Simulation summary

HSE06+D3 run on Ga8TeSe4S3 in P3m1, at 2 GPa finished: calculated Eg^dir = 1.160 eV
B1WC run on SeO2 in P2_12_12_1, +3.6% shear, axes [100] and [001] finished: calculated Eg^dir = 4.726 eV
GW (G0W0 from HSE06) run on RbBiCl6 in R-3m, on the lattice of CsBiCl6 finished: calculated Eg^dir = 3.676 eV
HSE12s run on AsS2 in C2/m finished: calculated Eg^dir = 1.730 eV